Calculated properties

[r2SCAN] Mg4Pt5Sb4 [R3m]: imaginary dielectric function ε2 (interband only) at 3 eV = 12, imaginary dielectric function ε2 (interband only) at 5 eV = 8.4